compound & symmetry & method & formation energy from the elements [eV atom⁻¹] \\
\hline
Fe2PdS4 & R-3m & r2SCAN+rVV10 & -0.33 \\